Q: What does r²SCAN give for Ra<sub>2</sub>TiO<sub>4</sub> (P2<sub>1</sub>/c)?
A: The formation energy is -3.19 eV/atom.

Q: What does r²SCAN give for YF<sub>3</sub> (Cmcm)?
A: The formation energy is -4.46 eV/atom.
When YF3 (Pnma) is measured, the formation enthalpy is -1720.8 kJ/mol, or -4.4587 eV/atom.

Task: estimate the r²SCAN result for Ba<sub>5</sub>O<sub>4</sub>(O<sub>2</sub>) (Cm).
Answer: formation energy -2.56 eV/atom

Task: estimate the r2SCAN+rVV10 result for Mg<sub>2</sub>PbAs<sub>2</sub> (P-3m1).
Answer: formation energy -0.55 eV/atom

Task: estimate the r²SCAN result for K<sub>3</sub>PtH<sub>6</sub> (R-3m).
Answer: formation energy -0.33 eV/atom

Q: What does r²SCAN give for ScPO4 (I41/a)?
A: The formation energy is -3.06 eV/atom.

Task: estimate the r²SCAN result for K2CdGe2F12 (R3m).
Answer: formation energy -2.79 eV/atom

Q: What does r²SCAN give for Rb<sub>3</sub>TeO<sub>3</sub>F<sub>3</sub> (R3)?
A: The formation energy is -2.13 eV/atom.